r2SCAN + transition-state theory with r2SCAN vibrations run on WSi2 [No. 139], W excess of 0.2 at.% (remark: this method missed its lab check on diffusion in compounds; may not be converged with the cell's size; a lower path may exist) finished: local Arrhenius slope −k_B ∂ln D/∂(1/T) at 300 °C for net-transport, non-tracer D of Si within the basal plane = 1.33 eV, lg(D_⊥c/(cm²/s)) of Si, net-transport non-tracer diffusivity, T = 100 °C = -20.5, lg(D_⊥c/(cm²/s)) of Si, net-transport non-tracer diffusivity, T = 300 °C = -14.3, lg(D_⊥c/(cm²/s)) of Si, net-transport non-tracer diffusivity, T = 400 °C = -12.5, pre-exponential factor of the net-transport (non-tracer) diffusion coefficient of Si in the basal plane = 0.002 cm²/s, activation volume of the non-tracer, net-transport diffusivity of Si within the ab plane = 0.61 atomic volumes